Calculated properties

According to PET-MAD-S 1.6 (machine-learned potential), Pd6Sc2B [#225] has a bulk modulus of 133 GPa.
According to DFT (r2SCAN), AlGaIn4As6 [#8] (+0.8% (001) biaxial strain) has a calculated band gap of 0.3 eV.
According to DFT (PBEsol), Au2NaRb3Sb2 [#6] (with the lattice vectors of K3NaAu2Sb2) has a bulk modulus of 28 GPa.
According to HSE12s, Ir3Co [I4/mmm] has a density of states within about 0.2 eV of the Fermi level of 0.425 states/eV per atom, a spin polarisation near the Fermi level of 0.22 % and a largest spin moment on one atom of 2.546 μB.
Experiment gives unstrained SrTa2O6 (orthorhombic, Pnma) a band gap of 4.4 eV. At the r²SCANh level, SrTa2O6 (strontium metatantalate) [#162] (+2.4% (10-10) biaxial strain) shows a calculated band gap of 5.8 eV.
At the rVV10 level, C12H8AgN5Se3 [#5] shows a hole mass (harmonic mean over directions) of 0.399 m_e.
According to PBEsol+DMFT, Fe6MnGe [#187] (uniaxially strained by +2.4% along [11-20]) has a calculated band gap of 0.0 eV.
According to r²SCAN+D3(BJ), AgNCO [#63] (at a pressure of 2 GPa) has a longest distance from O to its first shell of neighbours of 1.241 Å and a change in volume of -7.268 %.
According to BEEF-vdW, NiCo5Fe2 [#139] has a net magnetic moment of 1.8 μB/atom.
At the DFT (r2SCAN) level, Zn4MgSe5 [#139] shows a volume of 19 Å³/atom.
According to DFT (PBEsol), Zr6RuC [P-1] (on the lattice of Zr6RuO) has a density of states within about 0.2 eV of the Fermi level of 0.794 states/eV per atom.
According to HISS, MoCoPt2 [Pmm2] (spins up-up-down-down) has a net magnetic moment of 0.0 μB/atom.
At the DFT (r2SCAN) level, Be2Ge2P3As [#5] shows a calculated band gap of 1.0 eV.
At the hybrid DFT (HSE06) level, GaAl2YN4 [#65] (with the lattice vectors of ScAl2GaN4) shows a mean distance to the nearest neighbour of 2.061 Å and a mean distance from the Y site to its 6 nearest neighbours of 2.196 Å.
According to PET-OMat-S (machine-learned potential), HfZrTa6Ge4 [Amm2] has a volume of 18 Å³/atom.
At the HSE06+D3 level, AtBr2Cl [Cmc21] (remark: doubtful: it relaxed to a cell whose proportions differ from the given one's by over 8%) shows a calculated smallest direct gap of 2.282 eV and a hole mass (harmonic mean over directions) of 1.956 m_e.